First-principles data

When KAsO3 (P212121, #19) (temperature: 300) is calculated with Boltzmann equation in PET-MAD, on a structure that the potential relaxed and DFT didn't, the MLIP-BTE average phonon linewidth normalized by frequency at 300 K is 35.36 %. When Mn2ScO6 (P42/mnm, #136) (temperature: 300) is calculated with Boltzmann equation in PET-OMat, on a structure that the potential relaxed and DFT didn't, the MLIP-BTE average phonon linewidth normalized by frequency at 300 K is 1.70 %, the wave-like tunneling fraction of κL at 300 K from the Boltzmann transport equation with a machine learning potential is 5.00 %, the 4-phonon scattering normalised by total scattering for heat-transporting modes at 300 K (phonon Boltzmann equation, MLFF) is 7.0 % and the thermal-conductivity-weighted median phonon mean free path at 300 K from the BTE with a machine-learning interatomic potential is 26.0 nm.